[AM05] Bi4SeS3I4 (Pm) (remark: doubtful: it relaxed to a cell whose proportions differ from the given one's by over 8%): volume = 34 Å³/atom
[SevenNet-0 (machine-learned potential)] La2Ni5Cu5 (Amm2): volume = 15 Å³/atom
[SevenNet-l3i5 (machine-learned potential)] Si3GeO8 (P3m1): volume = 18 Å³/atom
[r2SCAN] Ta3NbC4 (C2/m): volume = 11 Å³/atom